First-principles data

The (11-20) facet of MnNiTe2 in R-3m (t_film = 7.6 Å) was studied in PBEsol, where its density of states within about 0.2 eV of the Fermi level equals 0.704 states/eV per atom, its spin polarisation near the Fermi level equals 14.85 % and its largest spin moment on one atom equals 3.963 μB.
InSbSe3 in R3m was studied in vdW-DF-cx, where its volume equals 25.8 Å³ per atom.
The (010) facet of TiGeSi in Fdd2 (t_film = 8.6 Å) was studied in rev-vdW-DF2, where its density of states within about 0.2 eV of the Fermi level equals 0.890 states/eV per atom.
Within HSE06@PBE, a sheet of Ga6Te3Se2S (remark: doubtful) is found to have an ionization potential of 5.96 eV.
Within rev-vdW-DF2, Sn4SSe2Te in Pm is found to have a mean spacing of the layers of 11.70 Å.
Within PBEsol+D3(BJ), the (010) facet of Cd2SSe in Pmc2_1 (t_film = 14.6 Å) is found to have an ionization potential of 5.67 eV.
Within PBE0@PBE, a two-dimensional structure of ZrSSe in P-3m1 (4L) is found to have a calculated band gap of 2.12 eV. As measured, ZrSSe (P-3m1) has a band gap of 1.46 eV (single crystal, n-type, approximate).
Cd on the Al site in InGaAl2O6 in P-3m1 (on 1 of 8 sublattice sites) was studied in PBEsol, where its lattice constant a equals 3.205 Å, its lattice constant c equals 11.92 Å, its mean distance from the doped site to its 5 nearest neighbours equals 2.090 Å and its change in volume per atom equals 3.331 %.